First-principles data

1. intermetallic Ta₂NbRu₃(110) (space group No. 123), 4.3 Å film: PBE (remark: doubtful: it includes the strain energy of another functional's geometry) surface energy per unit area 2.42 J/m^2
2. CdZn2S3 (space group I-4m2), (100) surface, 3.9 Å film: HSE06@PBE ionization potential 6.72 eV
3. molybdenum iron boride MoFeB (space group No. 189): TPSS magnetization M 0.43 μB/atom
4. ZnSiN₂ (space group No. 166), neutral silicon antisite on the zinc site, 28-atom cell: HSE06@PBE theoretical width of the largest electronic gap close to EF 2.327 eV, theoretical HOMO-LUMO energy gap ΔEHL 1.347 eV
5. titanium platinum silicide TiPtSi₂ (space group No. 31), (100) surface, 7.1 Å film: PBE theoretical Eg 0.00 eV
6. Sc3CoC4 (space group Immm), (100) surface, 8.5 Å film: PBEsol nearest-neighbor distance averaged over all atoms 1.828 Å, height difference between the highest and lowest nuclei in the film 6.733 Å, shortest interatomic contact 1.350 Å
7. barium platinum antimonide BaPtSb (space group No. 187): PBEsol lattice constant a 4.537 Å, unit-cell parameter c 4.883 Å [measured: a = 4.535, c = 4.884 Å (ordered AlB2 type)]
8. Si₃Ge (space group No. 44), carbon incorporated on the germanium sublattice, 1 in 8: PBE energy of substitution 1.76 eV
9. rhombohedral LaOF (space group R-3m), (0001) surface, 20.1 Å film: PW91 conduction band minimum below the vacuum level 1.56 eV
10. Lu (space group P63/mmc), (0001) surface, 21.9 Å film: PBEsol (remark: doubtful: it includes the strain energy of another functional's geometry) surface energy per unit area 1.29 J/m^2
11. rock-salt NbC(001), 13.5 Å film: PBE surface energy per unit area 1.36 J/m^2 [measured: NbC (Fm-3m): mean surface energy 2.35 J/m²]
12. indium phosphide InP, (001) film, about 14 Å thick, with Ga for the outermost In: PBE nearest-neighbor distance averaged over all atoms 2.616 Å, geometric thickness (center to center of the outermost atoms) 10.90 Å, first-neighbor distance from a substitutional site to the film's host atoms 2.509 Å
13. In₅N₂P₃(100) (space group No. 44), 3.9 Å film: PBE ionization potential 5.46 eV
14. intermetallic Fe₃Co₂NiSn₆ (space group No. 65): LDA (remark: doubtful: it includes the strain energy of another functional's geometry) enthalpy of formation -0.13 eV atom⁻¹
15. intermetallic ZnBi(010) (space group No. 61), 4.1 Å film: WC (remark: doubtful: it includes the strain energy of another functional's geometry) surface energy per unit area 0.35 J/m^2
16. GeSi15 (space group Cm), neutral Si vacancy (site 7 of 15), 48-atom cell, Si-rich: MACE-MPA-0 (machine-learned potential) E_form 2.20 eV
17. TiSi2-type TiGe₂(010), 6.4 Å film: vdW-DF2 electronic density of states near the Fermi level (within about 0.2 eV) 0.544 states/eV per atom
18. intermetallic Ta₂Co(101) (space group No. 140), 5.8 Å film: revPBE (remark: doubtful: it includes the strain energy of another functional's geometry) surface energy per unit area 2.93 J/m^2
19. Al₂TeSe, neutral selenium antisite on the tellurium site in a sheet, 36-atom cell: HSE06@PBE (remark: doubtful) conduction band minimum below the vacuum level 3.27 eV
20. SnCSi (space group P3m1), (11-20) surface, 3.6 Å film: PBEsol conduction band minimum below the vacuum level 4.06 eV
21. Cs₂Ga₂Te₃S (space group No. 1): PET-OMat-S+D3(BJ) (machine-learned potential) isotropic shear modulus μ (Hill approximation) 4.97 GPa, VRH-averaged elastic modulus E 13.00 GPa, ω_max(Γ) of the simulation cell 330.6 cm^-1, mixing energy relative to CsGaS₂ and CsGaTe₂ in the C2/c structure 12.08 meV atom⁻¹, Poisson's ratio (Voigt–Reuss–Hill average) 0.307, longitudinal wave speed cL in a polycrystal 1.993 km s⁻¹
22. CaAg (space group Cmcm), (001) surface, 13.7 Å film: r2SCAN electronic density of states near the Fermi level (within about 0.2 eV) 0.616 states/eV per atom
23. Zn₂STe(112̄0) (space group No. 156), 6.1 Å film: PET-OMat-S (machine-learned potential) surface energy per unit area 0.18 J/m^2
24. lead bromide PbBr₂ (space group No. 136), (100) surface, 10.6 Å film: HSE06@PBE (remark: doubtful: the step to a band edge, which was taken from another method's bands, may not hold here) conduction band minimum below the vacuum level 3.74 eV
25. AsSbCl₃I₃ (space group No. 143): r2SCAN+D3(BJ) lattice constant a 7.456 Å, unit-cell parameter c 6.242 Å, ρ 3.778 g/cm3, nearest-neighbor distance averaged over all atoms 2.503 Å, average interlayer distance d 6.242 Å
26. SnSiO₄ (space group No. 65), neutral tin-site vacancy, under +2% of biaxial strain in the (001) plane ({001} on the underlying tetragonal axes), 24-atom cell: r2SCAN (remark: doubtful: the moment doesn't fit the electron count, so bands are partly filled on this k-mesh) cell spin magnetic moment 2.416 μB, maximum atom-resolved spin moment 0.293 μB
27. intermetallic La₂MnGa₆, (111) film, about 10 Å thick (on the ordered crystal's own axes): PBEsol lattice constant a 6.280 Å, nearest-neighbor distance averaged over all atoms 2.627 Å, geometric thickness (center to center of the outermost atoms) 7.891 Å
28. NiAl (space group Pmmn), (001) surface, 5.1 Å film: PET-OMat-S (machine-learned potential) surface energy per unit area 1.15 J/m^2
29. TiTaCo3Al3 (space group P-4m2), neutral Al-on-Ti antisite, 32-atom cell, from the pure elements: PBEsol E_form 0.03 eV
30. potassium bismuth oxide KBiO₃ (space group No. 148): PBE enthalpy of formation -1.12 eV atom⁻¹
31. indium iodide InI (space group No. 63), (010) surface, 6.2 Å film: LDA surface energy per unit area 0.20 J/m^2
32. hafnium platinum germanide HfPtGe₂ (space group No. 31), (100) surface, 3.9 Å film: PBE (remark: doubtful) electronic density of states near the Fermi level (within about 0.2 eV) 0.426 states/eV per atom